Compound; System; Functional; avg. d(Sn–O_carboxyl) [Å]; d_avg(Sn–OH₂) [Å]; Number of H-bonds donated to outer-shell waters; nHB accepted from outer-shell waters
[Sn(C2HO4)(H2O)3]+ in water; "roughly square pyramidal, singlet, ligand bound by 2 carboxyl O, protonated at carboxyl O; ligand, in any protonation state: oxalate"; B3LYP-D4/C-PCM with 12 explicit outer waters; 2.356; 2.464; 7; 5